ScAgTl2Cl6 (space group C2/m, No. 12) by PET-MAD, harmonic, on a structure that the potential relaxed and DFT didn't => lowest optical phonon at Γ (negative if imaginary) by a learned potential 14 cm⁻¹, highest phonon at Γ without the LO shift by a learned potential 297 cm⁻¹, lowest phonon among the waves that double the cell (negative if imaginary) by a learned potential -21 cm⁻¹, most imaginary phonon (negative, or 0 if there is none) by a learned potential -21 cm⁻¹, top of the phonon spectrum by a learned potential 335 cm⁻¹
WB (space group Pnma), compare: structure by LDA against the same structure => energy in LDA above the lower structure in its try's report 31 meV per atom
SrPtP (space group P63/mmc) by r2SCAN+rVV10 => width of the clear window above the lowest plasmon 0.00 eV, width of the hyperbolic range of photon energy 1.03 eV, chroma C* 14, lightness L* 81, redness a* -2, yellowness b* 13
InZr2C MAX phase (space group P6_3/mmc, No. 194), wavelength: 500, thickness: 10 by DFT-PBE => least plasma energy over polarisations 1.78 eV, reflectance at 500 nm 49 %, plasmonic quality −ε1/ε2 at 500 nm 0.00, lightness L* 77, redness a* -1, yellowness b* 6
antiperovskite AlCo3C by r2SCAN, from the optical spectrum => plasma energy of the free electrons 3.82 eV
RbCl5 (space group P63/mmc) by DFT-r2SCAN => electronic permittivity 3.98
Ga2BaH2 (space group P-3m1, No. 164) by DFT-HSE06 => computed band gap 0.0 eV
ordered PdGa0.5Al0.5 (space group Fm-3m, No. 225) by DFT-r2SCAN => width of the hyperbolic range of photon energy 0.00 eV, chroma C* 31, lightness L* 71, redness a* 29, yellowness b* 11, least plasma energy over polarisations 8.16 eV
SnAuLi (space group F-43m, No. 216) by DFT-r2SCAN => net magnetic moment 0.0 μB per atom
LaCuTe2 (space group P3m1) by r2SCAN+rVV10 => lowest optical vibration at Γ 67 cm⁻¹, top vibration frequency 179 cm⁻¹
InCaBr3 (space group Cmcm, No. 63) by r2SCAN+rVV10 => mean electron effective mass 0.52 electron masses
Rh3TaH (space group Pm-3m, No. 221) by DFT-PBEsol => product of λ and the phonons' mean square energy 265 meV², logarithmic mean energy of the phonons that couple 21.1 meV
thallium bismuth sulfide (space group P4/nmm, No. 129) by r2SCAN+rVV10 => density 7.39 g/cm³, cohesive energy 3.20 eV/atom
potassium aluminum molybdate (space group P-3m1, No. 164) by G0W0 from r2SCAN => computed excess of the least direct gap over the band gap by G0W0, before the exciton 0.00 eV
OsZr2 (space group I4/mcm, No. 140) by DFT-r2SCAN => formation energy -0.4 eV per atom
Cu3HoCl6 (space group P31m, No. 157) by r2SCAN, of the electrons alone, at long wavelengths => refractive index 1.861, birefringence 0.153
RhSi3SbAs2 (space group Cm, No. 8) by r2SCAN+rVV10 (remark: without LO-TO splitting) => highest zone-center phonon frequency 438 cm⁻¹
HfLaNS2 (space group Pnma, No. 62) by DFT-r2SCAN => formation energy -2.0 eV per atom
Tl2LiCs2Cl5 (space group I-4m2, No. 119) by r2SCAN+rVV10 => computed band gap 3.4 eV
Ge2C (space group P4_2/ncm, No. 138) by BEEF-vdW => formation energy 0.4 eV per atom
Si4CH3Br (space group P3, No. 143) by a calculation of effective masses (r2SCAN on HSE06+D3's structure, without spin-orbit coupling) (remark: or more) => electron mass in the heaviest direction 50 mₑ
Y8B9F8 (space group Amm2, No. 38) by r2SCAN+rVV10 => volume 13 Å³ per atom
CaNa4Sb2 (space group R-3m, No. 166) by r2SCAN+rVV10 => net magnetic moment 0.0 μB per atom
NbO2Br (space group Pnma) by r2SCAN+rVV10 => density 4.92 g/cm³, energy above competing phases -11 meV/atom, cohesive energy 5.86 eV/atom